Calculations on a Si dangling bond (backed by one Ge, one O and one Si) (charge 0; spin moment 1 μB; 0.7 Å into the Si0.5Ge0.5 from the interface; nearest its centre are Si at 0.0 Å, O at 1.6 Å and Si at 2.3 Å) in a stack of SiO2 on Si0.5Ge0.5(001) pseudomorphic to Si with PBEsol on HSE06 geometries (remark: atoms' shifts narrowly missed their lab check; one small model of the interface; the alloy is an ordered stand-in) yield an initial-state Si 2p BE with the defect minus that without it, for one atom 0.0 Å from the defect center of 0.27 eV, an initial-state O 1s BE with the defect minus that without it, for one atom 1.6 Å from the defect center of 0.17 eV, an initial-state Si 2p BE with the defect minus that without it, for one atom 2.3 Å from the defect center of -0.02 eV, an initial-state Ge 2p BE with the defect minus that without it, for one atom 2.4 Å from the defect center of 0.08 eV, an initial-state O 1s BE with the defect minus that without it, for one atom 3.1 Å from the defect center of 0.06 eV and an initial-state Si 2p BE with the defect minus that without it, for one atom 3.2 Å from the defect center of 0.04 eV.
With ωB97M-V/SMD//B3LYP-D4, we obtain for the intermediate in the aqueous cleavage of the Si-C bond of Si(OH)3-CH2SiH3 (a cluster model of SiC or SiCO) by water (helped by ethylenediamine) (3 further explicit waters, etchant at 1 mol/L, associative path; at this point: adduct) a Wiberg bond index of the Si–C bond to the leaving group of 0.71, a charge of the central Si in Knizia's intrinsic atomic orbital scheme of 1.76 e and an IAO charge on the leaving C of -1.11 e.
With harmonic transition-state theory on r2SCAN+rVV10//rev-vdW-DF2, we obtain for the dissociation of adsorbed COH into adsorbed CO and H on Ni(111) (remark: the same calculation in rev-vdW-DF2 missed its lab check on barriers) a log10 of the rate constant of the forward reaction in s⁻¹ at 200 °C of 3.2, a log10 of the rate constant of the forward reaction in s⁻¹ at 300 °C of 4.9, a log10 of the rate constant of the forward reaction in s⁻¹ at 400 °C of 6.0 and a lg(k_rev/s⁻¹) at 300 °C, site-normalised, unit coverages of -5.3.
With DFT (PBEsol), we obtain for wurtzite Al0.75Sc0.25N doped with 16.7% Y on the cation sites ((0001) film, +3% epitaxial strain, one Al28Sc12Y8N48 SQS supercell, single-domain state) (remark: the same calculation in r2SCAN+rVV10 missed its lab check) an out-of-plane d33,f of a substrate-clamped film of 31.21 pm/V.
With r2SCAN ΔSCF, we obtain for an O atom (neighbours Zn at 1.94 Å (which has 4 O), Zn at 2.02 Å (4 O), In at 2.05 Å (5 O); 2.37 Å from the defect) at interstitial H (charge -1; as H on metal; nearest metals Zn at 1.6 Å, Zn at 1.9 Å, Zn at 2.1 Å, Zn at 2.3 Å and Zn at 3.0 Å) in amorphous In-Ga-Zn oxide (In:Ga:Zn = 2:1:3) (remark: not checked against measurements; a learned potential made the glass; usually not the lowest form at this charge; without the cell's charged background, about 0.2 eV higher per unit of positive charge) an O 1s XPS binding energy shift vs. the mean over O atoms in the defect-free film of -0.55 eV.
Calculations on HF-covered hydroxylated anatase TiO2(001) (terminal OH density 4.7 nm⁻², HF coverage 6.2 nm⁻²) (cell area 1.28 nm²) with HSE06//r2SCAN+rVV10 (remark: a rebuilt layer, which a real surface needn't reach) yield a HOMO level of the slab's upper half relative to vacuum of -8.13 eV and an E_LUMO − E_vac for the upper half of the slab of -4.33 eV.
Calculations on intact adsorbed Mo(CO)6 on adsorbate-free Mo (110) facet (adsorbed at a surface density of 0.89 × 10¹⁴ per cm²) with r2SCAN on r2SCAN+rVV10 geometries (remark: partly dissociated, with a bond stretched by over 18%) yield a work function Φ of the adsorbate/substrate system of 5.05 eV.
With scalar-relativistic r2SCAN, we obtain for an isolated neutral Ba–La atom pair (unrestricted formalism, lowest electronic state obtained) a spin-squared expectation value ⟨S²⟩ at 0.8 Å of 3.77, a spin-squared expectation value ⟨S²⟩ at 0.9 Å of 3.76, a spin-squared expectation value ⟨S²⟩ at 1 Å of 3.76, a spin-squared expectation value ⟨S²⟩ at 1.1 Å of 3.76, a spin-squared expectation value ⟨S²⟩ at 1.2 Å of 3.76 and a spin-squared expectation value ⟨S²⟩ at 1.3 Å of 3.77.
Calculations on a C_i center in 4H-SiC (4H polytype, charge 0, spin 1, about Cs symmetry, nucleus: C with 4 Si at 1.86 to 1.89 Å, 2.77 Å from the atom with the most spin, mean of 2 alike) with r2SCAN on HSE06 geometries (remark: in a test radical the isotropic part was over 25% off the all-electron value) yield a ¹³C isotropic hyperfine parameter a_iso of 12.9 MHz and an axial component b of the carbon-13 hyperfine tensor (A∥ = a + 2b) of 1.75 MHz.
Calculations on Si_Ir in the first atomic plane of stepped Ir(211) with BEEF-vdW on rescaled rev-vdW-DF2 geometries (remark: the same calculation in rev-vdW-DF2 missed its lab check on pure metals) yield a Si_Ir defect formation energy with chemical potentials from solid Si and solid Ir of -1.78 eV and a segregation energy relative to the equivalent site 4.6 Å below the surface (negative if this site is favored) of -1.54 eV.
With r2SCAN+rVV10, we obtain for polar orthorhombic (Pca21) Hf0.5Zr0.5O2 (film orientation (111), +3% biaxial strain, Hf16Zr16O64 simulation cell, one quasi-random structure) a density of 7.993 g cm⁻³ and an effective polar-mode frequency of 271 cm-1.
With transition-state theory on ωB97M-V//r2SCAN+rVV10, we obtain for the reaction H2S(g) → SH* + H* (dissociative adsorption) at two atoms of one trimer (bare As and bare As) on bare InAs(111)B-(2×2) (surface supercell of 1.92 nm²) (remark: r2SCAN+rVV10 missed its lab check on barriers) a log10 of the reaction rate per free site in s⁻¹ from the gas at 1 Torr and 400 °C of -10.6, a log10 of the reaction rate per free site in s⁻¹ from the gas at 1 Torr and 550 °C of -8.1, a log10 of the reaction rate per free site in s⁻¹ from the gas at 1 Torr and 700 °C of -6.4, a lg(k/s⁻¹), adsorbed state → TS, at 400 °C of -3.2 and a lg(k/s⁻¹), adsorbed state → TS, at 550 °C of -0.5.